Calculated properties

We ran transition-state theory on optB88-vdW//r2SCAN+rVV10 (no better than guessing on published processes) on the initial uptake of tetrakis(tert-butoxo)hafnium after the inhibitor butylphosphonic acid (100 Pa; a layer with a one-molecule gap in each cell wherever it stays) on bare Ru(0001) surface relative to amorphous HfO2 with 6.7 OH nm⁻² (precursor partial pressure 10 Pa) (remark: r2SCAN+rVV10 missed its lab check on sticking probabilities; first steps on ideal surfaces, not a film's selectivity; one patch of a glass that a learned potential made; this approach missed its lab check on selectivity; uptake on HfO2 is rough; uptake on Ru(0001) may be too low) and found that its log10 of the relative uptake rate on Ru(0001) versus HfO2 at 150 °C is -41.9 and its log10 of the relative uptake rate on Ru(0001) versus HfO2 at 250 °C is -33.8.
When COS adsorbed on the clean, buckled-dimer Ge(100)-p(2×2) surface (coverage 0.78 × 10¹⁴ cm⁻², molecular state) is calculated with HSE06-D3//r2SCAN+rVV10 (remark: the same calculation in r2SCAN+rVV10 missed its lab check), the adsorption energy E_ads (negative = exothermic) is -1.17 eV.
When a Ga atom (bonded to 4 O at 1.81 to 1.88 Å) in amorphous InGaZnO4 (cooled at 3 K/ps) (defect-free, quenched sample 1) is calculated with r2SCAN with semicore states (remark: such values missed their lab check; a learned potential made the glass), the ⁷¹Ga quadrupole coupling constant (C_Q) is -14.2 MHz.
We ran transition-state theory on rev-vdW-DF2//r2SCAN+rVV10 on the reaction Mo(NMe2)4 → Mo(NMe2)3* + NMe2* (Mo(NMe2)4 = tetrakis(dimethylamido)molybdenum) at a full inhibitor layer of (dimethylamino)trimethylsilane (bound by SiMe3(NMe2) → SiC5H14N* + ½ H2; 2.0 per nm²), less one molecule per cell, on clean (110) facet of Mo (A = 1.54 nm², P = 10 Pa) (remark: not checked against measurements; with estimated vibrations) and found that its log10 of the net rate per site in s⁻¹ at 150 °C, ignoring competing reactions is 4.2, its log10 of the net rate per site in s⁻¹ at 250 °C, ignoring competing reactions is 4.1 and its log10 of the net rate per site in s⁻¹ at 350 °C, ignoring competing reactions is 3.9.
We ran r2SCAN with HSE06 band edges on interstitial Co in wurtzite ZnO [P63mc] (in the growth that favours it most, with chemical potentials relative to the elements of 0 eV for Co) (remark: a lower state may be missing; not checked against measurements) and found that its E_form at the VBM (q = +2) is -1.04 eV, its E_form at the VBM (q = +1) is 0.98 eV and its formation energy for E_F in the middle of the band gap is 1.51 eV.
When the S-decorated Σ3(112)/[1-10] STGB in fcc-Ir (taking the place of iridium atoms, 1.38 solute atoms per square nanometre) is calculated with PBEsol with spin–orbit coupling + Landauer transport (remark: the same calculation in r2SCAN missed its lab check on pure metals' clean boundaries; may not be converged), the increase in resistance-area product over the clean boundary is 0.047 fΩ m², the ASR (area-specific resistance) is 0.648 fΩ m², the ⟨R⟩, average electron reflection probability is 55.2 % and the Landauer G/A is 0.8513 ×10¹⁵ S/m².
When the reaction Si-H + H2 → Si-H + H2 of one molecule with one Si-H bond in amorphous Si44N62H26 (a model of SiN:H at 20 at.% H concentration) (mean from a sample of 3 typical bonds) is calculated with r2SCAN+rVV10 (remark: this method missed its lab check on reaction energies; the glass is a bond-switching model; an exchange, so it measures only a rearrangement of the glass), the energy of reaction (referenced to the free gas and pristine glass, with the byproduct desorbed to the gas phase, negative when favorable) is 0.00 eV.
When AlB2-type ScB2 (r²SCAN geometry) is calculated with r2SCAN + Boltzmann transport with a constant mean free path (remark: this method missed its lab check; a component's sign depends on the scattering that is assumed; the bands' parts of the mean Hall coefficient nearly cancel, so unequal scattering could change even its sign), the ordinary R_H (B ∥ a, B → 0, 295 K) is 0.429 ×10⁻¹⁰ m³/C, the ordinary Hall resistivity per unit field ρ_H/B at 295 K for weak B along c (negative for electron-like conduction) is -0.503 ×10⁻¹⁰ m³/C and the direction-averaged ordinary low-field Hall coefficient R_H at 295 K (negative for electrons) is 0.118 ×10⁻¹⁰ m³/C.